Calculated properties

At the DFT (LDA) level, a two-dimensional crystal of ordered In₀.₂₅Ga₀.₇₅Se (space group Cm) (1-layer slab) shows a me* of 0.15 mₑ.